At the GGA-PBEsol level, the (11-20) surface of Ir7Rh2 [P-31m] (4.7 Å film) shows a density of states within about 0.2 eV of the Fermi level of 1.582 states/eV per atom.
At the HSE level, Mg<sub>4</sub>PtPdGe<sub>2</sub>(11-20) [P-6m2] (film 4.4 angstroms in thickness) shows a density of states within about 0.2 eV of the Fermi level of 0.260 states/eV per atom.
According to HSE12, a film, in (11-20) orientation, of BaMgAu<sub>2</sub> (roughly 14 angstroms thick, using the ordered phase's crystallographic axes, outermost gold atoms replaced by palladium) has a density of states within about 0.2 eV of the Fermi level of 0.309 states/eV per atom.
At the r²SCAN level, PtAg3 [Pm-3m] shows a density of states within about 0.2 eV of the Fermi level of 0.291 states/eV per atom and a mean Fermi velocity of 9.814 10⁵ m/s.
According to DFT-LDA, V<sub>5</sub>Cr(100) [Cmmm] (film 6.2 angstroms in thickness) has a density of states within about 0.2 eV of the Fermi level of 1.694 states/eV per atom.
According to GGA-PBEsol, the (010) surface of Pd5Au [Cmmm] (11.7 Å film) has a density of states within about 0.2 eV of the Fermi level of 1.742 states/eV per atom.
At the r²SCAN level, a two-dimensional crystal of NiTeS [P3m1] (4L) shows a density of states within about 0.2 eV of the Fermi level of 0.435 states/eV per atom.
According to r²SCAN, Ti<sub>4</sub>RuPd [P4/mmm] has a density of states within about 0.2 eV of the Fermi level of 0.651 states/eV per atom.
According to r²SCAN, Y<sub>3</sub>Se<sub>2</sub>(11-20) [R-3m] (film 7.8 angstroms in thickness) has a density of states within about 0.2 eV of the Fermi level of 0.850 states/eV per atom.
According to DFT-LDA, the (100) surface of CoNbGe2 [P4/nmm] (5.5 Å film) has a density of states within about 0.2 eV of the Fermi level of 0.769 states/eV per atom.
According to r²SCAN, Au<sub>4</sub>Cu<sub>2</sub>Zn<sub>3</sub>(001) [C2/m] (film 11.8 angstroms in thickness) (remark: doubtful: the k-mesh, or the interpolation on it, may be too coarse) has a density of states within about 0.2 eV of the Fermi level of 0.254 states/eV per atom.
According to r²SCAN+D3(BJ)+SOC, Au<sub>3</sub>Cu<sub>2</sub> [I4/mmm] has a density of states within about 0.2 eV of the Fermi level of 0.302 states/eV per atom.